Calculated properties

Task: estimate the GGA-PBEsol result for a sheet of TaSn2S5Te.
Answer: lattice parameter along the a axis 6.492 Å, b 11.11 Å, mean nearest-neighbour distance 2.503 Å, out-of-plane distance between the outermost atoms 3.235 Å and mean nearest-neighbour (NN) distance of tellurium for a coordination number of 3 2.886 Å

Q: What does GGA-PBEsol give for Ni2Cu in I4/mmm?
A: The net spin moment is 0.32 μ_B/atom.

Q: What does GGA-PBE give for the (010) surface of CoNiB in Ima2 (7.4 Å film)?
A: The electronic density of states near the Fermi level (within about 0.2 eV) is 0.961 states/eV per atom, the spin polarization P close to the Fermi level is -32.25 % and the largest atomic spin magnetic moment is 1.391 μ_B.

Q: What does GGA-PBEsol give for a Ta2CN(11-20) slab in P3m1 (4.8 Å film)?
A: The surface energy is 1.71 J/m2.

Q: What does PBE+D3(BJ) give for a sheet of InTe in P6_3/mmc (3 layers)?
A: The mean nearest-neighbour distance is 2.824 Å, the out-of-plane distance between the outermost atoms is 23.14 Å and the average interlayer distance d is 8.769 Å.

Task: estimate the GGA-PBEsol result for a (001) film of Ag2In5 (about 7 Å thick ({210} on the underlying cubic axes), with Au for the outermost In).
Answer: work function φ 4.23 eV

Q: What does DFT-LDA give for a (100) film of VO2 (about 11 Å thick)?
A: The electronic density of states near the Fermi level (within about 0.2 eV) is 0.645 states/eV per atom.

Task: estimate the DFT-LDA result for Y incorporated on the Sc sublattice in ScGa2AlN4 in P-42m (1 in 4).
Answer: substitution energy 1.05 eV